Compound, System, Functional, Remark, Result
"dissociative electron ionisation of isolated GaCl3(AsH3) (products: GaCl3, AsH3⁺, 2 e⁻)", -, B2GP-PLYP-D3(BJ)//ωB97X-D3(BJ), not checked against measurements, reaction threshold energy from thermochemistry at 0 K 10.29 eV
c-In2O3, "substitutional zinc impurity at the indium site, charge +1, spin 1, on the In site with 6 O at a mean 2.19 Å, about C2 symmetry, nucleus: Zn with 4 O at 1.97 to 2.11 Å, part of the defect, 2.6 Å from the atom with the most spin", r2SCAN on HSE06 geometries, "a lower, rearranged state exists; the isotropic part lacks core polarization", a_iso(⁶⁷Zn) -21.6 MHz; axial hyperfine parameter b(⁶⁷Zn) (where A∥ = a + 2b) -1.18 MHz
amorphous InGaZnO4 of low density (4.75 g/cm³), "In atom (neighbours O at 2.06, 2.14, 2.14, 2.17 and 2.26 Å; nearest metal Zn at 3.20 Å; 5.04 Å from the defect) at an O vacancy (charge +1; the missing O was bonded to 1 In, 1 Ga and 1 Zn; nearest metals In at 1.7 Å, Zn at 1.9 Å, Ga at 2.7 Å, Zn at 2.9 Å and Zn at 3.6 Å)", HSE06 on r2SCAN geometries, a learned potential made the glass; this form is never the stable one in HSE06, s-projected atomic spin population (PAW sphere) 0.005 electrons; p contribution to the atom's net spin in its projector augmented-wave (PAW) sphere 0.002 electrons; d-projected spin population within the atomic PAW sphere 0.001 electrons
Co(cyclo[CCHCHCHCH])(CO)2 adsorbed on Si-terminated CoSi2(111) precovered with 1.3 Co(Cp) per nm², A = 1.49 nm², rev-vdW-DF2, this method missed its lab check on clean surfaces, "E_form using solid Co and CH4, H2O and H2 gases as references 8.74 eV"
Ag in place of one Sc atom 2.6 Å below the Al/Sc-terminated Al3Sc(111) surface, -, r2SCAN+rVV10 on rescaled rev-vdW-DF2 geometries, the same calculation in rev-vdW-DF2 missed its lab check on pure metals, formation energy of substitutional Ag on the Sc site (referenced to the elemental solids) 2.35 eV; segregation energy E_seg with respect to the same type of site at a depth of 4.9 Å (negative if this site is favoured) -0.62 eV
a Ga dangling bond (backed by three N) with added H near the interface of SiO2 on GaN(1-100), 0.6 Å into the GaN from interface 1, DFT-HSE06, one site in one model; a lower structure may be missing; not checked against measurements, "binding energy of H relative to a free H atom (positive if bound), charge state 0 before and after binding 3.32 eV; energy released on binding a free H atom with the Fermi level at the bottom of the GaN conduction band 3.32 eV"
"hydroxylated α-cristobalite SiO2(101) (single silanols, 4.9 OH/nm²)", "C atom (in C4H9AlO; bonded to 2 H and Al) of the adsorbed product of the step O-AlMe(OiPr)* + H → O-Al(OiPr)(CH2)* + H2 (earlier: AlMe2(OiPr) monomer binds at O-H and loses Me as CH4), areal coverage of 0.61 per square nanometer", PBEsol ΔSCF on r2SCAN+rVV10 geometries, "its lab check passed, but had no case like this; the product may have lower forms; about the mean of a spin-split line", "C 1s BE (vs. E_vac of the adsorbate-free surface, one-point calibration to experiment) 290.07 eV"
the gas-phase ion-pair formation e⁻ + BeO → Be⁺ + O⁻ + e⁻, -, CCSD(T)//ωB97X-D3(BJ), not checked against measurements, reaction threshold energy from thermochemistry at 0 K 12.33 eV